Calculated properties

Crystal & Symmetry & Functional & Vibrational frequency with the highest IR intensity [cm-1] & Intensity of the strongest infrared line [km/mol] & Total integrated IR intensity [km/mol] & ω$_{LO}$,max [cm-1] & experimental value \\
\hline
Suzuki-type Cl$_8$CoLi$_6$ & - & r2SCAN+U and HSE06 & 196 & 4201 & 4570 & 375 & - \\
NaNdO$_2$ & I4$_1$/amd & r2SCAN & 275 & 1156 & 2931 & 570 & - \\
Ag$_2$CdSe$_3$SiTe & Cm & r2SCAN+rVV10 and r2SCAN & 372 & 387 & 1531 & 420 & - \\
AgO$_8$ScW$_2$ & C2/c & r2SCAN & 758 & 2995 & 14547 & 912 & - \\
As4Se2S3 & C2/c & r2SCAN+rVV10 and r2SCAN & 322 & 552 & 1695 & 361 & - \\
half-Heusler CoSnV & - & r2SCAN & 266 & 2619 & 3172 & 330 & - \\
Ag$_2$S$_2$SeTe & Cc & r2SCAN+rVV10 and r2SCAN & 302 & 406 & 1316 & 353 & - \\
Cd$_2$Mg$_2$Se$_3$Te & C2 & r2SCAN+rVV10 and r2SCAN & 284 & 340 & 1714 & 313 & - \\
trirutile zinc antimonate & - & r2SCAN & 647 & 2005 & 6636 & 790 & - \\
TiNb3O6 & R-3 & r2SCAN+U & 622 & 5608 & 15581 & 752 & - \\
CuGa3P2Se2 & P-4m2 & r2SCAN & 359 & 630 & 1863 & 384 & - \\
rock-salt lead sulfide & - & r2SCAN+rVV10 and r2SCAN & 61 & 2102 & 2102 & 225 & zone-centre LO phonon = 212 cm⁻¹ (NaCl type, 300 K) \\
Co4SnS8 & F-43m & r2SCAN & 299 & 436 & 830 & 387 & - \\
tetragonal spinel manganese orthotitanate & - & r2SCAN+U and HSE06 & 281 & 1550 & 7043 & 704 & - \\
LiAsF$_6$ (lithium hexafluoroarsenate) & R$\bar{3}$ & r2SCAN & 676 & 594 & 2036 & 753 & - \\
Bi2(SeO3)2(SeO4) & C2/c & r2SCAN & 711 & 2476 & 11469 & 914 & - \\
Mg$_7$NiO$_8$ & P4/mmm & PBEsol+U & 389 & 5434 & 9436 & 681 & - \\
HfP$_2$Se$_6$ & R3 & r2SCAN+rVV10 and r2SCAN & 434 & 1230 & 2230 & 503 & - \\
C$_8$H$_{12}$FeK$_2$N$_{12}$ & R$\bar{3}$ & r2SCAN+rVV10 and r2SCAN & 3379 & 5302 & 18460 & 3643 & - \\
In$_2$PSb & I$\bar{4}$2d & r2SCAN+rVV10 and r2SCAN & 288 & 433 & 1264 & 327 & - \\
CaO$_6$TeZn$_2$ & R3 & r2SCAN & 417 & 1538 & 6350 & 733 & - \\
C$_6$H$_{12}$Cl$_2$GeSe$_2$ & Cmc2$_1$ & r2SCAN+rVV10 and r2SCAN & 140 & 199 & 1473 & 3107 & - \\
Mg2TeSe & P3m1 & r2SCAN+rVV10 and r2SCAN & 259 & 452 & 1108 & 327 & - \\
MoO$_8$SiY$_2$ & I$\bar{4}$ & r2SCAN & 778 & 4554 & 11688 & 943 & - \\
La3MnFeS7 & P63 & r2SCAN and HSE06 & 138 & 910 & 5862 & 394 & - \\
InTaO$_4$ (indium tantalate) & C2/m & r2SCAN & 507 & 1885 & 6604 & 996 & - \\
LaNbO3(TeO3) & P-1 & r2SCAN & 479 & 1497 & 10140 & 946 & - \\
BaGaO$_5$Ta & C2/c & r2SCAN & 534 & 1617 & 9411 & 775 & - \\
AgAlO$_6$Si$_2$ & C2/c & r2SCAN & 955 & 1400 & 7329 & 1198 & - \\
Ca4MgAl2Si3O14 & P1 & r2SCAN & 831 & 905 & 14664 & 1083 & - \\
Mn$_2$Se$_8$Zr$_3$ & C2/m & r2SCAN+rVV10 and PBEsol+U & 123 & 1550 & 6637 & 261 & - \\
Na5Tm4Si4O16F & I-4 & r2SCAN & 938 & 2477 & 17218 & 1042 & - \\